In7P2As2Sb3 (I-4m2) was studied in PBEsol, where its calculated HOMO-LUMO energy gap ΔEHL equals 0.000 eV.
Neutral antisite As on the Sn sublattice in K2PbSnAs2 (P3m1) (24-site supercell) was studied in PBEsol, where its calculated HOMO-LUMO energy gap ΔEHL equals 0.000 eV.
Within LDA, ordered In0.75Ga0.25As0.75Sb0.25 (P1) is found to have a calculated HOMO-LUMO energy gap ΔEHL of 0.061 eV.
Within vdW-DF, P substituting for O (next to 2 Ni) in Y2Ni2O7 (Fd-3m) (1 in 28) is found to have a calculated HOMO-LUMO energy gap ΔEHL of 0.049 eV.
Within HSE06, a Ru-on-Sr substitution in scheelite-type SrMoO4 (substituted fraction x = 1/4) is found to have a calculated HOMO-LUMO energy gap ΔEHL of 2.551 eV, a total spin magnetic moment of the cell of 4 μ_B and a max. atomic spin moment ms of 3.342 μ_B.
Within HSE06, the neutral As vacancy (site 2 of 4) in In6NPAs4 (C2) (36-site supercell) is found to have a calculated HOMO-LUMO energy gap ΔEHL of 0.000 eV.
Within HSE06+D3(BJ), Sb substituting for Sn (site 3 of 3) in TiSn3S6Se2 (P3m1) (1 in 12) is found to have a calculated HOMO-LUMO energy gap ΔEHL of 0.000 eV.
Within HSE06, a Zn-on-Ga substitution in ordered Ga0.25Al0.75P0.75Sb0.25 (P3m1) (substituted fraction x = 1/4) is found to have a calculated HOMO-LUMO energy gap ΔEHL of 0.000 eV.
Within revTPSS, Si substituting for Ga (site 2 of 6) in Ga6As5Sb (P3m1) (1 in 18) is found to have a calculated HOMO-LUMO energy gap ΔEHL of 0.000 eV.
Within r2SCAN, P substituting for As (site 6 of 6) in In6AlAs6Sb (R3m) (16.7% P) is found to have a calculated HOMO-LUMO energy gap ΔEHL of 0.000 eV.
Within PBEsol, AgAlSnSe4 (Imma) is found to have a calculated HOMO-LUMO energy gap ΔEHL of 0.058 eV.
The neutral Al vacancy (next to 3 As and 1 Sb) in In5Al2As4Sb3 (Cm) (28-site supercell) was studied in HSE06, where its calculated HOMO-LUMO energy gap ΔEHL equals 0.000 eV.
Neutral antisite P on the In sublattice in ordered In0.2Al0.8P0.2As0.8 (Imm2) (50-site supercell) was studied in MN15, where its calculated HOMO-LUMO energy gap ΔEHL equals 1.809 eV.
Within HSE06, Ag substituting for Cd in chalcopyrite CdSnAs2 (I-42d) (1 in 8) is found to have a calculated HOMO-LUMO energy gap ΔEHL of 0.000 eV.
Within DD-r2SCANH+SOC, the neutral Ba vacancy (4-fold site) in BaSn2O3 (C2) (36-site supercell) (remark: doubtful: the k-mesh, or the interpolation on it, may be too coarse) is found to have a calculated HOMO-LUMO energy gap ΔEHL of 0.271 eV.
Within HISS, a Cl-on-O substitution (site 5 of 6) in K2Cu3Se4O12 (P-1) (substituted fraction x = 1/24) is found to have a calculated HOMO-LUMO energy gap ΔEHL of 1.121 eV, a total spin magnetic moment of the cell of 5 μ_B and a max. atomic spin moment ms of 0.822 μ_B.
Within HSE06, neutral antisite Ga on the P sublattice (site 2 of 3) in In5GaP3As3 (Pm) (24-site supercell) is found to have a calculated HOMO-LUMO energy gap ΔEHL of 0.000 eV.
Within PBEsol, a Te-on-I substitution in a sheet of InPbClI2 (dopant: Te, 25%) is found to have a calculated HOMO-LUMO energy gap ΔEHL of 0.000 eV.
Neutral antisite Te on the Ge sublattice (site 2 of 4) in ordered Sn0.5Ge0.5Se0.125Te0.875 (P1) (32-site supercell) was studied in r2SCAN, where its calculated HOMO-LUMO energy gap ΔEHL equals 0.196 eV.
Within DD-r2SCANH, the neutral P vacancy (site 2 of 2) in ordered AlP0.6As0.4 (C2) (30-site supercell) is found to have a calculated HOMO-LUMO energy gap ΔEHL of 1.071 eV, a total spin magnetic moment of the cell of 1 μ_B and a max. atomic spin moment ms of 0.058 μ_B.
ordered InAs0.2Sb0.8 (Cm) was studied in HSE06, where its calculated HOMO-LUMO energy gap ΔEHL equals 0.162 eV.
A Ba-on-Sr substitution in SrB6 (Pm-3m) (substituted fraction x = 1/8) was studied in PBEsol, where its calculated HOMO-LUMO energy gap ΔEHL equals 0.000 eV.
Within PBEsol, a neutral F interstitial in Si7CGe6 (R3) (28-atom cell) is found to have a calculated HOMO-LUMO energy gap ΔEHL of 0.000 eV.
A Si-on-As substitution in ordered Sr0.5Ca0.5CuAs (P-3m1) (substituted fraction x = 1/8) was studied in r2SCAN, where its calculated HOMO-LUMO energy gap ΔEHL equals 0.000 eV.
Al25Te2P27 (Imm2) (middle pair) was studied in optPBE-vdW, where its calculated HOMO-LUMO energy gap ΔEHL equals 0.000 eV.
Within SCAN, a vanadium-on-Al substitution in Al2O3 (Pbcn) (dopant: V, 6.25%) is found to have a calculated HOMO-LUMO energy gap ΔEHL of 1.285 eV.
Within DD-RSH-CAM, a Ge-on-O substitution in BaWO4 (C2/c) (substituted fraction x = 1/16) is found to have a calculated HOMO-LUMO energy gap ΔEHL of 3.118 eV.
Within EV93, a neutral W vacancy (next to 6 Te) in W2STe3 (Pmn21) (24-atom cell) is found to have a calculated HOMO-LUMO energy gap ΔEHL of 0.000 eV.
wurtzite InAs was studied in r2SCAN, where its calculated HOMO-LUMO energy gap ΔEHL equals 0.137 eV.
Within PBEsol, B substituting for Ga (site 2 of 3) in In2Ga5Sb7 (I-4m2) (1 in 10) is found to have a calculated HOMO-LUMO energy gap ΔEHL of 0.000 eV.
Within PBEsol, a P-on-B substitution in Sc2Rh5AlB2 (P4/mbm) (substituted fraction x = 1/8) is found to have a calculated HOMO-LUMO energy gap ΔEHL of 0.000 eV.
A Pb-on-In substitution in InAl3BAs5 (R3m) (substituted fraction x = 1/4) was studied in r2SCAN (remark: doubtful: the moment doesn't fit the electron count, so bands are partly filled on this k-mesh), where its calculated HOMO-LUMO energy gap ΔEHL equals 0.000 eV.